Simulation summary

formula & symmetry & system & functional & remark & result & experiment \\
\hline
Nb3Ru & Fm-3m, No. 225 & Hf-on-Nb substitution (next to 8 Nb), 1/24 substitution & r2SCAN+D3(BJ)-ATM & doubtful: the k-mesh, or the interpolation on it, may be too coarse & electronic DOS in a window of about ±0.4 eV centered on the Fermi energy 0.606 states/eV per atom & - \\
Cu2ZnSiS4 & Pc, No. 7 & Sb-on-Si substitution, 1/4 substitution & HISS & - & computed widest band gap in the vicinity of the Fermi level 1.277 eV; computed E_LUMO − E_HOMO 0.964 eV; total spin moment per cell 1 μB; max. atomic spin moment m_s 0.167 μB & undoped Cu2ZnSiS4 (α, orthorhombic): band gap = 3.04 eV \\
Fe4Pt3Co & P-1 & - & hybrid DFT (HSE06) & - & computed VBM–CBM gap 0.0 eV & - \\
MnWN2 & P63/mmc, No. 194 & Cr-on-W substitution, 1/8 substitution & PBEsol+DMFT & - & largest long-lived d-shell local moment in the paramagnetic state 3.243 μB; largest instantaneous d-shell magnetic moment 3.550 μB & - \\
Nb2Mn3Pd & P63/mmc & Li substituting for Pd, 1 in 6 & DFT (LDA) & doubtful: the average over energy may be far from the value at the Fermi level itself, and can even change the other way & electronic DOS in a window of about ±0.4 eV centered on the Fermi energy 1.009 states/eV per atom & - \\
Zr3S2Se4 & R3 & - & SOGGA11 & - & electron effective mass m* 0.55 m_0 & - \\
Zr5Pb3Sn & P63/mcm, No. 193 & In-on-Sn substitution, 1/4 substitution & DFT (LDA) & - & electronic DOS in a window of about ±0.4 eV centered on the Fermi energy 0.651 states/eV per atom & - \\
4Hb-TaSe2 & - & Re-on-Ta substitution (site 2 of 2), 1/12 substitution & HSE06+D3(BJ) & - & electronic DOS in a window of about ±0.4 eV centered on the Fermi energy 0.352 states/eV per atom & - \\
InSn3Se4 & P4/mmm, No. 123 & (1 1 0) facet, 11.8 Å thick layer & DFT-PBEsol & - & surface energy γ 0.2 J m⁻² & - \\
Sr3V2O8 & R-3m, No. 166 & Ir-on-Sr substitution (10-fold site), 1/6 substitution & BLYP & doubtful: it includes the strain energy of another functional's geometry & energy of substitution 10.5 eV & - \\
CsHSe & R3m & (11-20) surface, 11.2 Å film & DFT-PBEsol & - & E_vac − E_CBM 1.6 eV & - \\
Mg14ZrAl & Amm2, No. 38 & - & DFT (LDA) & - & electronic DOS in a window of about ±0.4 eV centered on the Fermi energy 0.497 states/eV per atom & - \\